the reaction Ir(EtCp)(chd)* + O* → Ir(cyclo[C(CHCH3)CHCHCHCH])(chd)* + OH* on Ir(111) precovered with 5.0 O per nm², 1.61 nm² cell, chd: 1,3-cyclohexadiene; rev-vdW-DF2 (remark: this method missed its lab check on clean surfaces' barriers; an adsorbed state may be short-lived); transition-state energy relative to the separately adsorbed reactants: 1.19 eV
reaction Hf(N(CH3)2)3(Cp)* + H* → Hf(N(CH3)2)3* + CpH* on Hf/N-terminated HfN(100); RPBE//rev-vdW-DF2 (remark: the path may rise further; only an estimate, as no saddle converged); transition-state energy relative to the separately adsorbed reactants: 2.77 eV
reaction Zr(C2H5)Br3* + H* → ZrBr3* + C2H6* on Al-terminated D023-ZrAl3(110); rev-vdW-DF2 (remark: this method missed its lab check); transition-state energy relative to the separately adsorbed reactants: 0.80 eV
adsorbed Nb(CH3)3Cl2 reacting with adsorbed H to give adsorbed Nb(CH3)2Cl2 plus adsorbed CH4 on the Si-terminated (10-12) surface of NbSi2 precovered with 9.8 H per nm², 1.53 nm² cell; RPBE//rev-vdW-DF2 (remark: the layer rearranges into a higher form than its reference, and a lower one may exist); transition-state energy relative to the separately adsorbed reactants: 0.37 eV; transition-state energy relative to that on the clean surface, both referenced to the gas phase: 0.66 eV
surface reaction AlCl2* + CuI* → AlCl2I* + Cu* on an Al/Cu-terminated η2-CuAl(001) slab in the b < c < a axis setting; optB88-vdW//rev-vdW-DF2 (remark: the same calculation in rev-vdW-DF2 missed its lab check; the saddle is only one stage's, and another may be higher; DFT didn't follow the whole path); transition-state energy relative to the separately adsorbed reactants: 0.37 eV
the reaction Co(tmeda)Cl2* + SiCl3* → Co(tmeda)Cl* + SiCl4* on Co/Si-terminated CoSi2(110), tmeda: tetramethylethylenediamine; RPBE//rev-vdW-DF2 (remark: a lower minimum lies just before the saddle; only an estimate, as no saddle converged; further bonds break past the saddle); transition-state energy relative to the separately adsorbed reactants: 0.17 eV
reaction HfCp2Cl2* + SiH3* → HfCp2Cl* + SiH3Cl* on Si-terminated HfSi(210) (axes b < c < a); r²SCAN+rVV10//rev-vdW-DF2 (remark: the same calculation in rev-vdW-DF2 missed its lab check; only an estimate, as no saddle converged); transition-state energy relative to the separately adsorbed reactants: 1.33 eV
CHC(O)CHC(O)O* + O* → CC(O)CHC(O)O* + OH* step on the (100) surface of Rh; optB88-vdW//rev-vdW-DF2 (remark: the same calculation in rev-vdW-DF2 missed its lab check); transition-state energy relative to the separately adsorbed reactants: 1.11 eV